Calculations on the band of the Si-H stretch of SiH2 bonded to C and Ge (2 modes per cell) at the reacting site after the step SiH3CH3(g) → SiH2CH3* + H* (at two bonded surface atoms (bare Ge and bare Ge)) on otherwise hydrogen-covered silicon (110) face (computational cell 1.3 nm² in area) with r²SCAN+rVV10 (remark: the product may have lower forms) yield an ω$_{harm}$ (lowest mode of the band) of 2191 cm⁻¹ and a maximum harmonic wavenumber among the band's modes of 2221 cm⁻¹. With r²SCAN+rVV10, we obtain for the band of the bend of CH bonded to two C and Ru (mixed with the bend of OH bonded to two Al; the 5th highest in wavenumber of 5 such; 6 modes per cell) at the reacting site after the step O-H* + RuCp2 → O-Ru(C5H5)* + CpH on hydroxylated α-Al2O3(0001), with 15.3 bridging OH per nm² (1.4 nm² cell) (remark: such values missed their lab check in r2SCAN+rVV10; the product may have lower forms) an ω$_{harm}$ (lowest mode of the band) of 779 cm⁻¹ and a maximum harmonic wavenumber among the band's modes of 832 cm⁻¹. With r²SCAN+rVV10, we obtain for the band of the bend of SiH bonded to three C (6 modes per cell) beside the reacting site before the step SiH4(g) → SiH3* + H* (at two bonded surface atoms (bare Si and bare C)) on otherwise H-covered 4H-SiC(11-20) (1.1 nm² cell) (remark: less sure, as it couples to atoms that were held) an ω$_{harm}$ (lowest mode of the band) of 771 cm⁻¹, a maximum harmonic wavenumber among the band's modes of 843 cm⁻¹, a harmonic frequency (E ⊥ surface) of 787 cm⁻¹ and an IR frequency in the harmonic approximation, with the E-field along the surface of 803 cm⁻¹. With r²SCAN+rVV10, we obtain for the band of the bend of SiH bonded to three Ge (2 modes per cell) at the reacting site before the step H* + H* → H2(g) (at neighbouring atoms of two dimers in one row (Si-H and Si-H)) on otherwise clean Si0.25Ge0.75(001)-2×1 (2.5 nm² cell) an ω$_{harm}$ (lowest mode of the band) of 606 cm⁻¹ and a maximum harmonic wavenumber among the band's modes of 620 cm⁻¹. Calculations on the band of the C-C stretch of CH3 bonded to C (2 modes per cell) at the reacting site after the step O-H* + GaEt3 → O-GaEt2* + C2H6 on hydroxylated (-111)-oriented monoclinic HfO$_2$ surface with 2.3 × 10¹⁴ terminal and 2.3 × 10¹⁴ bridging OH per cm² (computational cell 1.3 nm² in area) with r²SCAN+rVV10 (remark: such values missed their lab check in r2SCAN+rVV10; the product may have lower forms) yield an ω$_{harm}$ (lowest mode of the band) of 1018 cm⁻¹ and a maximum harmonic wavenumber among the band's modes of 1024 cm⁻¹. Calculations on the band of the Si-O stretch of OH bonded to Si (2 modes per cell) at the reacting site after the step O-H* + MoO2Cl2 → O-MoO2Cl* + HCl on Si0.5Ge0.5(100), with OH on each dimer's Si and H on its Ge, on alternate sides of the row (1.2 nm² cell) with r²SCAN+rVV10 (remark: one random arrangement of the alloy; the product may have lower forms) yield an ω$_{harm}$ (lowest mode of the band) of 829 cm⁻¹ and a maximum harmonic wavenumber among the band's modes of 833 cm⁻¹. With r²SCAN+rVV10, we obtain for the band of the Ga-O stretch of OH bonded to Ga (4 modes per cell) at the reacting site after the step O-H* + MoO2Cl2 → O-MoO2Cl* + HCl on GaAs(110), with one OH on each top Ga and one H on each top As (1.4 nm² cell) (remark: the product may have lower forms) an ω$_{harm}$ (lowest mode of the band) of 621 cm⁻¹ and a maximum harmonic wavenumber among the band's modes of 642 cm⁻¹. Calculations on the band of the antisymmetric C-H stretch of CH3 bonded to C (4 modes per cell) at the reacting site before the step ZnEt* → Zn* + Et* (earlier: ZnEt2 dissociates at its bond to Et) on Ru(0001) with no preadsorbed species (computational cell 1.0 nm² in area) with r²SCAN+rVV10 (remark: such values missed their lab check in r2SCAN+rVV10) yield an ω$_{harm}$ (lowest mode of the band) of 3040 cm⁻¹ and a maximum harmonic wavenumber among the band's modes of 3098 cm⁻¹. With r²SCAN+rVV10, we obtain for the band of the umbrella of CH3 bonded to N (mixed with the antisymmetric deformation of CH3 bonded to N; 7 modes per cell) at the reacting site after the step Hf(NMe2)4 → Hf(NMe2)3* + NMe2* on bare GaN(10-10) (computational cell 1.0 nm² in area) (remark: the product may have lower forms) an ω$_{harm}$ (lowest mode of the band) of 1410 cm⁻¹ and a maximum harmonic wavenumber among the band's modes of 1454 cm⁻¹. Calculations on the band of the bend of OH bonded to Si (mixed with the Si-O stretch of OH bonded to Si; motion of the slab's own bonds; 2 modes per cell) at the reacting site before the step O-HfBr3* + H → O-HfBr2* + HBr (earlier: HfBr4 binds at O-H and loses Br as HBr) on (101) surface of α-cristobalite SiO$_2$ with 4.9 Q³ silanols/nm² (computational cell 1.6 nm² in area) with r²SCAN+rVV10 (remark: such values missed their lab check in r2SCAN+rVV10; less sure, as it couples to atoms that were held) yield an ω$_{harm}$ (lowest mode of the band) of 864 cm⁻¹, a maximum harmonic wavenumber among the band's modes of 896 cm⁻¹, a harmonic frequency (E ⊥ surface) of 884 cm⁻¹ and an IR frequency in the harmonic approximation, with the E-field along the surface of 872 cm⁻¹. With r²SCAN+rVV10, we obtain for the band of the bend of CH bonded to two C and Ru (mixed with the C-C stretch of CH bonded to two C and Ru; the 4th highest in wavenumber of 6 such; 2 modes per cell) at the reacting site after the step RuCp2 → Ru(C5H5)* + C5H5* on Cu(111) with no preadsorbed species (computational cell 0.9 nm² in area) (remark: such values missed their lab check in r2SCAN+rVV10; the product may have lower forms) an ω$_{harm}$ (lowest mode of the band) of 1003 cm⁻¹ and a maximum harmonic wavenumber among the band's modes of 1007 cm⁻¹. Calculations on the band of the bend of CH bonded to two C and Ir (mixed with the C-C stretch of CH bonded to two C and Ir; the 5th highest in wavenumber of 6 such; 4 modes per cell) at the reacting site after the step RuCp2 → Ru(C5H5)* + C5H5* on Ir(111) + 1/4 ML O (fcc hollows, 2×2) (computational cell 1.0 nm² in area) with r²SCAN+rVV10 (remark: such values missed their lab check in r2SCAN+rVV10; the product may have lower forms) yield an ω$_{harm}$ (lowest mode of the band) of 930 cm⁻¹ and a maximum harmonic wavenumber among the band's modes of 977 cm⁻¹. Calculations on the band of the antisymmetric C-H stretch of CH3 bonded to N (the higher in wavenumber of 2 such; 2 modes per cell) at the reacting site after the step SiMe3(NMe2) → SiMe3* + NMe2* on bare InP(110) (1.5 nm² cell) with r²SCAN+rVV10 (remark: the product may have lower forms) yield an ω$_{harm}$ (lowest mode of the band) of 3036 cm⁻¹ and a maximum harmonic wavenumber among the band's modes of 3045 cm⁻¹. Calculations on the band of the bend of SiH bonded to four Mo (2 modes per cell) at the reacting site after the step SiH2* → SiH* + H* (earlier: SiH4 dissociates at its bond to H, then the fragment gives H to the face) on bare Mo(110) (1.1 nm² cell) with r²SCAN+rVV10 (remark: such values missed their lab check in r2SCAN+rVV10; the product may have lower forms) yield an ω$_{harm}$ (lowest mode of the band) of 462 cm⁻¹ and a maximum harmonic wavenumber among the band's modes of 476 cm⁻¹. With r²SCAN+rVV10, we obtain for the band of the rock of NH2 bonded to Si (mixed with the Si-N stretch of NH2 bonded to Si; the higher in wavenumber of 2 such; 4 modes per cell) at the reacting site after the step N-MoF5* + NH3 → N-MoF4(NH2)* + HF (earlier: MoF6 binds at N-H and loses F as HF; one surface proton had also moved) on β-Si3N4(0001) with 6.0 NH2 and 6.0 NH per nm² (1.5 nm² cell) (remark: such values missed their lab check in r2SCAN+rVV10; the product may have lower forms; less sure, as it couples to atoms that were held) an ω$_{harm}$ (lowest mode of the band) of 865 cm⁻¹, a maximum harmonic wavenumber among the band's modes of 925 cm⁻¹, a harmonic frequency (E ⊥ surface) of 901 cm⁻¹ and an IR frequency in the harmonic approximation, with the E-field along the surface of 891 cm⁻¹. Calculations on the band of the C-C stretch of CH bonded to two C and Co (mixed with the bend of CH bonded to two C and Co; the higher in wavenumber of 2 such; 2 modes per cell) at the reacting site after the step CoCp(CO)2 → Co(C5H5)(CO)* + CO* on bare Rh(111) (1.0 nm² cell) with r²SCAN+rVV10 (remark: such values missed their lab check in r2SCAN+rVV10; the product may have lower forms) yield an ω$_{harm}$ (lowest mode of the band) of 1364 cm⁻¹ and a maximum harmonic wavenumber among the band's modes of 1372 cm⁻¹. Calculations on the band of the bend of GeH bonded to three Ge (10 modes per cell) at the reacting site before the step Ge-H* + Hf(NMe2)4 → Ge-Hf(NMe2)3* + HNMe2 on hydrogen-terminated germanium (111) with one hydrogen atom on every surface atom (computational cell 1.2 nm² in area) with r²SCAN+rVV10 yield an ω$_{harm}$ (lowest mode of the band) of 562 cm⁻¹ and a maximum harmonic wavenumber among the band's modes of 576 cm⁻¹. Calculations on the band of the Ga-O stretch of OH bonded to Ga (mixed with the bend of OH bonded to two Zn; the lower in wavenumber of 2 such; 2 modes per cell) at the reacting site before the step O-H* + AlMe3 → O-AlMe2* + CH4 on amorphous InGaZnO4 with 6.9 OH per nm² (1.2 nm² cell) with r²SCAN+rVV10 (remark: such values missed their lab check in r2SCAN+rVV10; one small patch, and a learned potential made the glass) yield an ω$_{harm}$ (lowest mode of the band) of 616 cm⁻¹, a maximum harmonic wavenumber among the band's modes of 635 cm⁻¹, a harmonic frequency (E ⊥ surface) of 622 cm⁻¹ and an IR frequency in the harmonic approximation, with the E-field along the surface of 616 cm⁻¹. Calculations on the band of the Al-N stretch of NH2 bonded to Al (mixed with the motion of the slab's own bonds; rock of NH2 bonded to Al; 5 modes per cell) at the reacting site after the step N-H* + HfCl4 → N-HfCl3* + HCl on (NH$_2$ + H)/AlN(10-10) at full coverage (one NH$_2$ atop each surface Al, one H atop each surface N) (computational cell 0.9 nm² in area) with r²SCAN+rVV10 (remark: noisy force constants; the product may have lower forms) yield an ω$_{harm}$ (lowest mode of the band) of 720 cm⁻¹, a maximum harmonic wavenumber among the band's modes of 770 cm⁻¹, a harmonic frequency (E ⊥ surface) of 762 cm⁻¹ and an IR frequency in the harmonic approximation, with the E-field along the surface of 744 cm⁻¹.